{"formula": "wurtzite AlN", "case": "Y-on-Al substitution next to a Ca-on-Al substitution (Y_Al–Ca_Al), charge +1, spin 1, about Cs symmetry, nucleus: Ca with 5 N at 2.19 to 2.69 Å, part of the defect, 2.21 Å from the atom with the most spin", "xc": "r2SCAN on HSE06 geometries", "remark": "the isotropic part lacks core polarization", "isotropic ⁴³Ca hyperfine coupling a [MHz]": -14.7, "axial ⁴³Ca hyperfine coupling b (A∥ = a + 2b) [MHz]": -3.74}